First-principles data

According to HSE06 hybrid DFT, RuCo2Ni3Al6 (#107) has a density of states N(E) averaged over approximately E_F ± 0.4 eV of 0.172 states/eV per atom, a spin polarisation in the vicinity of the Fermi level of 13.39 % and a highest spin moment of any atom of 1.423 μB.

At the HISS level, the (11-20) surface plane of PbSnSe2 (#166) (8.5 Å thick layer) shows an E_vac − E_CBM of 3.49 eV.

According to r2SCAN meta-GGA, a neutral S monovacancy (next to 3 Ta) in TaSn3S2Se6 (#156) (supercell size: 36 atoms) has a density of states N(E) averaged over approximately E_F ± 0.4 eV of 0.191 states/eV per atom.

According to HSE06 hybrid DFT, the (0001) surface of trigonal Na3InCl6 (P-31c) (6.2 Å film) has an E_vac − E_CBM of 2.34 eV.

According to HSEsol, Sc3C (#71) has a mean atomic volume of 19.1 Å3/atom.

At the SevenNet-l3i5 (machine-learned potential) level, CsK3Sc2In2O8 (#12) shows an isotropic shear modulus μ (Hill approximation) of 43.20 GPa, a polycrystalline Young's modulus (Hill) of 110.6 GPa, a frequency of the highest optical mode at Γ in the computed cell of 507.6 cm-1, an energy relative to the composition-weighted average of K2ScInO4 and Cs2ScInO4 in their P2/m forms of 19.38 meV atom⁻¹, a ν_VRH of 0.280 and an aggregate compressional wave velocity V_P of 5.475 km/s.

At the HSE06+D3(BJ) level, Cl incorporated on the Te sublattice in 1T-SiTe2 (1-in-18 replacement) shows a density of states N(E) averaged over approximately E_F ± 0.4 eV of 0.231 states/eV per atom.

According to HLE16, Bi2Sb4S3Te6 (#8) has a computed minimum direct energy gap of 0.791 eV.